Calculations on SiH3 on the (111) surface of copper with optB88-vdW//rev-vdW-DF2 (remark: the same calculation in rev-vdW-DF2 missed its lab check) yield a formation energy w.r.t. SiH4(g) + H2(g) of -0.46 eV.
With rev-vdW-DF2, we obtain for SiCl on the (111) surface of rhodium (remark: this method missed its lab check) a ΔE_form with SiH4, HCl and H2 gases as the energy reference of -2.87 eV.
Calculations on substitutional F at the O site in a-InGaZnO with In:Ga:Zn = 5:1:3 (O site, bond lengths before defect formation: 1.79 Å to Ga, 1.88 Å to Zn, 2.10 Å to In, ε_F at CBM, vs. ½F2 and ½O2) with HSE06 (relaxed in HSE06) (remark: a learned potential made the glass; not checked against measurements; one site in one model; includes a lasting rearrangement of the glass) yield an energy required to form the defect in charge state -1 of 0.90 eV.
With optB88-vdW//rev-vdW-DF2, we obtain for NiO(N,N'-dimethylacetamidinate) adsorbed on Ni(111) (Me-amd: N,N'-dimethylacetamidinate) (remark: the same calculation in rev-vdW-DF2 missed its lab check) an E_form (ref. Ni(s), CH4(g), NH3(g), H2O(g), H2(g)) of 3.62 eV.
Calculations on the N_O defect in a-Ga-Zn-O (Ga/Zn = 1/5) (O site with bonds to Ga (1.80, 1.82 Å) and Zn (1.96 Å) before defect formation, ε_F at the CBM, μ = ½E(N2) and ½E(O2)) with HSE06 (relaxed in HSE06) (remark: a learned potential made the glass; not checked against measurements, and a related check on crystals missed; one site in one model) yield an energy required to form the defect in charge state 0 of 4.61 eV and an energy required to form the defect in charge state -1 of 3.92 eV.
Calculations on PO adsorbed on Si-terminated TaSi2(10-12) with rev-vdW-DF2 (remark: this method missed its lab check; some starts fell apart, so it may be short-lived) yield a ΔE_form with H2O, PH3 and H2 gases as the energy reference of -1.29 eV.
With RPBE//rev-vdW-DF2, we obtain for MoBr2 on the (111) surface of molybdenum (remark: the same calculation in rev-vdW-DF2 missed its lab check) a reaction energy of formation from solid molybdenum, gaseous HBr and gaseous H2 of -3.77 eV.
With DD-PBE0, we obtain for an interstitial O2 molecule in amorphous InGaZnO4 of low density (5.53 g/cm³) (at a site beside a void where it rests at charge 0 as a triplet O2 molecule, with O bonded to no metal, and O bonded to no metal, Fermi level at the conduction band minimum, against O2 gas) (remark: a learned potential made the glass; not checked against measurements, and a related check on crystals missed; without dispersion; one site in one model) an energy required to form the defect in charge state 0 of 0.03 eV.
With optB88-vdW//rev-vdW-DF2, we obtain for HCOO adsorbed on Ir(111) already carrying 13.6 F adatoms per square nanometre (surface cell area 1.03 nm²) (remark: the same calculation in rev-vdW-DF2 missed its lab check on clean surfaces) a ΔE_form with H2O, CH4 and H2 gases as the energy reference of 0.32 eV and a coverage-induced change in adsorption energy from the clean surface (positive if weaker) of -0.67 eV.
With r2SCAN+rVV10//rev-vdW-DF2, we obtain for CoCl adsorbed on Si-terminated CoSi2(111) precovered with 2.7 Co per nm² (1.12 nm² cell) (remark: the same calculation in rev-vdW-DF2 missed its lab check on clean surfaces; may include the slab's own magnetism; the program warned about an electronic state) a reaction energy of formation from solid cobalt, gaseous HCl and gaseous H2 of -0.93 eV and a coverage-induced change in adsorption energy from the clean surface (positive if weaker) of 0.12 eV.
With RPBE//rev-vdW-DF2, we obtain for Al(N(CH3)2)3Cl* on Al-terminated RuAl(100) (remark: the same calculation in rev-vdW-DF2 missed its lab check) an E_form (ref. Al(s), CH4(g), NH3(g), HCl(g), H2(g)) of 3.81 eV.
With rev-vdW-DF2, we obtain for Mo(PF3)2 adsorbate on Mo3Si(110), Si-terminated (remark: this method missed its lab check) an E_form using solid Mo and HF, PH3 and H2 gases as references of -4.52 eV.
With HSE06, we obtain for an O2 molecule at an interstitial site in amorphous InGaZnO with an In:Ga:Zn ratio of 3:1:1 (at the edge of a void, where it stays an S = 1 O2 molecule at net charge 0, neither O attached to a metal, electron chemical potential at the CBM, O2 gas reservoir) (remark: a learned potential made the glass; not checked against measurements, and a related check on crystals missed; without dispersion; one site in one model; includes a lasting rearrangement of the glass) an energy required to form the defect in charge state -1 of 0.85 eV and an energy required to form the defect in charge state -2 of 0.43 eV.
With rev-vdW-DF2, we obtain for AlHBr adsorbate on Al3Ti(110), Al-terminated (remark: this method missed its lab check) a formation energy from bulk Al and gaseous HBr of -1.93 eV.
With optB88-vdW//rev-vdW-DF2, we obtain for the Ti(NH3)I3 adsorbate on the N/Ti-terminated TiN(100) facet (remark: the same calculation in rev-vdW-DF2 missed its lab check) an E_form using solid Ti and HI, NH3 and H2 gases as references of -7.41 eV.
Calculations on O_i in a-In-Ga-O (In:Ga = 1:2) (site hosting a peroxo group at defect charge 0, each O bound to two Ga (1.90, 2.05 Å for one and 1.97, 2.01 Å for the other), Fermi level at the bottom of the conduction band, with respect to 1/2 O2) with DD-PBE0 (remark: a learned potential made the glass; not checked against measurements, and a related check on crystals missed; one site in one model) yield an energy required to form the defect in charge state -2 of -2.35 eV.